{"compound": "Cu", "space_group": "Fm-3m", "system": "Bi impurity", "method": "RPBE on r2SCAN geometries", "remark": "the same calculation in r2SCAN missed its lab check on differences between solutes", "equilibrium E_a for diffusion via vacancies, from the ground-state site [eV]": 1.21}